Within r2SCAN+rVV10, tetragonal ZrO₂:Lu,Ta (P42/nmc, 12.5% Lu and 12.5% Ta relative to all cations) (cell and ions relaxed to zero stress, single Zr₂₄Lu₄Ta₄O₆₄ SQS cell) is found to have a volume per cation of 33.72 Å³.

Within r2SCAN+rVV10, ZrO₂:Al (Pca2₁, 6.25% cation-site substitution, 1.56% of O sites vacant for charge balance) ((111) film, +1% biaxial strain, one Zr₃₀Al₂O₆₃ SQS, lowest-barrier unconstrained switching path found, 32 f.u.) is found to have a transition-state volume per cation of 34.07 Å³ and a calculated energy gap (at the transition state) of 4.02 eV.

Within r2SCAN+rVV10, Mg/Hf co-doped zinc-blende GaN (12.5% Mg and 12.5% Hf, as fractions of cation sites) (cell and ions relaxed to zero stress, single Ga₃₆Mg₆Hf₆N₄₈ SQS cell) is found to have a volume per cation of 23.86 Å³.

polar orthorhombic (Pca21) Hf0.5Zr0.5O2 with Sc on 6.25% of the cation sites and compensating vacancies on 1.56% of the O sites ((001) film at +1% biaxial strain, one quasi-random Hf15Zr15Sc2O63 cell, uniform polarization reversal through the tetragonal structure) was studied in r2SCAN+rVV10, where its transition-state volume per cation equals 34.00 Å³ and its calculated energy gap (at the transition state) equals 4.34 eV.

Within r2SCAN+rVV10, O-deficient, Gd-doped monoclinic Hf₀.₅Zr₀.₅O₂ (P21/c), 6.25% of cation sites holding Gd and 1.56% of O sites empty for charge neutrality (epitaxially strained to the (111) plane of the polar phase at +2% biaxial strain, in its own lowest-energy orientation, single Hf₁₅Zr₁₅Gd₂O₆₃ SQS) is found to have a volume per cation of 34.05 Å³ and an average in-plane stress (positive = tensile, negative = compressive) of -2.7 GPa.

Within r2SCAN+rVV10, (Mg, Zr)-codoped w-AlN with Mg on 25% and Zr on 25% of cation sites (stress-free, single Al₂₄Mg₁₂Zr₁₂N₄₈ special quasirandom structure, collective polarization reversal through the hexagonal-BN-like intermediate) is found to have a transition-state volume per cation of 23.13 Å³, a c/a ratio at the transition state of 1.283 and a calculated energy gap (at the transition state) of 1.33 eV.

polar orthorhombic (Pca21) HfO2 with Ni on 3.12% of the cation sites and compensating vacancies on 1.56% of the O sites (stress-free, one quasi-random Hf31NiO63 cell, uniform polarization reversal through the tetragonal structure) was studied in r2SCAN+rVV10 (remark: the tetragonal structure is distorted), where its transition-state volume per cation equals 33.08 Å³ and its calculated energy gap (at the transition state) equals 3.01 eV.

Within r2SCAN+rVV10, Hf₀.₅Zr₀.₅O₂:La (Pca2₁, 6.25% cation-site substitution, 1.56% of O sites vacant for charge balance) (zero stress, one Hf₁₅Zr₁₅La₂O₆₃ SQS supercell, best unconstrained minimum-energy path found for switching 32 f.u.) is found to have a transition-state volume per cation of 33.79 Å³ and a calculated energy gap (at the transition state) of 4.13 eV.

tetragonal HfO₂:Zr (P42/nmc, Zr at 25% of cations) (cell and ions relaxed to zero stress, single Hf₂₄Zr₈O₆₄ SQS cell) was studied in r2SCAN+rVV10, where its volume per cation equals 33.11 Å³.

wurtzite GaN with La on 8.33% of the cation sites ((0001) film at -1% biaxial strain, one quasi-random Ga44La4N48 cell) was studied in r2SCAN+rVV10, where its volume per cation equals 23.65 Å³, its ratio of lattice constants c/a equals 1.642, its mean internal coordinate u equals 0.3758 and its average in-plane stress (positive = tensile, negative = compressive) equals -3.8 GPa.

Zn-Mo co-doped h-BN-like AlN (6.25% Zn, 2.08% Mo of cation sites), constrained to be planar (cell and ions relaxed to zero stress, single Al₄₄Zn₃MoN₄₈ SQS cell) was studied in r2SCAN+rVV10, where its volume per cation equals 19.74 Å³ and its ratio of lattice constants c/a equals 1.271.

layered hexagonal Al₀.₇₅Sc₀.₂₅N doped with 8.33 cat% Ga, held flat (pinned to the wurtzite polymorph's (0001) surface mesh, biaxial in-plane strain of +3%, cation disorder from a single Al₃₂Sc₁₂Ga₄N₄₈ SQS) was studied in r2SCAN+rVV10, where its volume per cation equals 20.87 Å³, its ratio of lattice constants c/a equals 1.317 and its average in-plane stress (positive = tensile, negative = compressive) equals -10.3 GPa.

polar orthorhombic (Pca21) ZrO2 with Ce on 6.25% of the cation sites ((111) film at -1% biaxial strain, one quasi-random Zr30Ce2O64 cell, lowest unconstrained path found for polarization reversal in 32 formula units) was studied in r2SCAN+rVV10, where its transition-state volume per cation equals 34.22 Å³ and its calculated energy gap (at the transition state) equals 2.55 eV.

wurtzite ZnO with 16.7% Mg on the cation sublattice ((0001) growth plane, -1% biaxial strain, disorder represented by a single quasi-random Zn₄₀Mg₈O₄₈ supercell) was studied in r2SCAN+rVV10, where its volume per cation equals 23.20 Å³, its ratio of lattice constants c/a equals 1.636, its mean internal coordinate u equals 0.3758 and its average in-plane stress (positive = tensile, negative = compressive) equals -2.2 GPa.

Within r2SCAN+rVV10, (Mg, Zr)-codoped w-AlN with Mg on 8.33% and Zr on 8.33% of cation sites ((0001) growth plane, +1% biaxial strain, disorder represented by a single quasi-random Al₄₀Mg₄Zr₄N₄₈ supercell) is found to have a volume per cation of 22.10 Å³, a ratio of lattice constants c/a of 1.549, a mean internal coordinate u of 0.3901 and an average in-plane stress (positive = tensile, negative = compressive) of 3.9 GPa.

tetragonal (P42/nmc) Hf0.5Zr0.5O2 with Al on 12.5% of the cation sites and compensating vacancies on 3.12% of the O sites (clamped to the polar phase's (111) plane at 0% biaxial strain, in its own lowest orientation, one quasi-random Hf14Zr14Al4O62 cell) was studied in r2SCAN+rVV10 (remark: the tetragonal cell is distorted, and is tetragonal only on average), where its volume per cation equals 32.84 Å³ and its average in-plane stress (positive = tensile, negative = compressive) equals 1.1 GPa.